Experimentally, CaSnO3 (perovskite, Pnma) has an optical gap of 4.44 eV. At the N12-SX level, CaSnO3 (space group P4/mbm) shows a calculated E_gap of 4.06 eV. When As2Te3 (amorphous) is measured, the optical gap is 0.83 eV (298 K, Tauc gap). At the HSE06+D3 level, β-As₂Te₃ shows a calculated E_gap of 0.40 eV. At the HSE level, IrNTe (space group P2₁/c) shows a calculated E_gap of 1.65 eV. At the GGA-PBEsol level, LiPtVZn (space group F-43m) (remark: doubtful: the gap is so narrow that the bands may be crossed or inverted) shows a calculated E_gap of 0.04 eV. At the rVV10 level, HS₂V (space group R3m) (+3% uniaxial strain along [1-100], other dimensions held) shows a calculated E_gap of 0.73 eV. At the r²SCAN level, Ag₂Hg₇ (space group P-31m) (on the lattice of Au7Ag2) shows a calculated E_gap of 0.00 eV. At the HSE level, AlAs₂Ga₃P₂ (space group Fmm2) (+1.5% biaxial strain in the (100) plane, other dimensions held) shows a calculated E_gap of 1.89 eV. According to SCAN, hematophanite (ClFe₃O₈Pb₄) (at 3 GPa) has a calculated E_gap of 0.00 eV. At the HSE level, NbRu5Al4 (space group P4/mmm) shows a calculated E_gap of 0.00 eV. At the HSE level, Cu₃Pt₂ (space group I4/mmm) shows a calculated E_gap of 0.00 eV. According to HSEsol, Cd₃Se₂Te (space group P3m1) has a calculated E_gap of 0.82 eV. At the GGA-PBEsol level, AsGa₂In₄Sb₅ (space group Pmm2) shows a calculated E_gap of 0.00 eV.